Compound	System	Method	Remark	Result
Si–O bond cleavage in SiH2(OH)–OSiH3 (hydrogen silsesquioxane cluster model) by F⁻ in aqueous solution	extra explicit waters: 3, etchant: 1 M, mechanism: associative	r2SCAN-D4/SMD//B3LYP-D4	this method missed its lab check; the change with temperature is unreliable; rough, as its top isn't a saddle	lg(k/s⁻¹) per bond from Eyring theory at 80 °C and c(etchant) = 1 mol/L 3.8
interstitial H near the a-HfO2/a-InGa3Zn2O8 interface	distance to interface 2 = 3.4 Å, in a-HfO2, CN(O) = 1 at q = +1, CN(Hf) = 2 at q = -1, E_F - E_VBM(a-InGa3Zn2O8) = 0, μ referenced to H2 molecules	r²SCAN	one site in one model; not checked against measurements	ΔE_f, charge state +1 -1.92 eV; ΔE_f, charge state 0 2.27 eV; ΔE_f, charge state -1 3.47 eV